Simulation summary

Formula & System & Functional & Remark & Quadrupole coupling C_Q of ⁶⁷Zn [MHz] \\
\hline
amorphous InGaZnO4 & Zn atom (bonded to 4 O; to 5 O without the defect; 3.68 Å from the defect) at an O vacancy (charge +2; the missing O was bonded to 3 In and 1 Zn; nearest metals In at 2.2 Å, In at 2.4 Å, Zn at 2.5 Å, In at 2.5 Å and Zn at 3.1 Å) & HSE06 on r²SCAN geometries & such values missed their lab check; a learned potential made the glass & 38.8 \\